Compound; Symmetry; System; Method; Remark; Hole mass (harmonic mean over directions) [m_e]
Ca2C3; Pnnm; -; DFT (LDA); -; 1.444
CsIF2; R-3m; -; DFT-HSE06; doubtful; 2.074
post-aragonite CaCO3; Pmmn; at 4 GPa; DFT-r2SCAN; doubtful; 1.382
Mg7S5Se2; R-3m; -; DFT-r2SCAN; -; 0.566
magnesium metagermanate (MgGeO3); R32; -; DFT-PBEsol; doubtful; 2.498
HgAl2Po4; I-4; -; DFT-PBEsol; doubtful: the gap is so narrow that the bands may be inverted; 0.051
HfSnO4; P4/nmm; -; DFT-r2SCAN; -; 0.941
Pb4H6Cl10Si4; P-1; at a pressure of 3 GPa; DFT (LDA); doubtful; 0.777